Calculated properties

Calculations on a Zn atom (bonded to 4 O at 1.90 to 2.07 Å) in a-InGaZnO4 model prepared by cooling at 270 K/ps (quenched structure 1, no defects) with HSE06 on r²SCAN geometries (remark: such values missed their lab check; a learned potential made the glass) yield a ⁶⁷Zn quadrupolar coupling constant C_Q of -25.8 MHz.
With LAK on r²SCAN geometries, we obtain for a Zn atom (bonded to 4 O; 3.31 Å from the defect) at interstitial H (charge -1; as H on metal; nearest metals Zn at 1.7 Å, Zn at 1.8 Å, Ga at 2.5 Å, Zn at 3.1 Å and Ga at 3.3 Å) in Ga-Zn-O in the amorphous phase (Ga:Zn at. ratio 1:1) (remark: such values missed their lab check; a learned potential made the glass; usually not the lowest form at this charge) a ⁶⁷Zn quadrupolar coupling constant C_Q of -25.7 MHz.